Compound  Space group  Case  Method  Remark  Result
K2MgPdF6  C2/m  spin-unpolarized  rev-vdW-DF2  -  volume 15 Å³/atom
La3NiPd4  P-6  -  isotropic Eliashberg theory in PBEsol  -  superconducting temperature by isotropic Eliashberg theory 0.0 K
Bi2AuGeSe5  P2/m  -  r²SCAN+rVV10  without LO-TO splitting  highest zone-center phonon 239 cm-1
CoNiP  P4/nmm  -  PBEsol  -  resistivity at 300 K 29 μΩ cm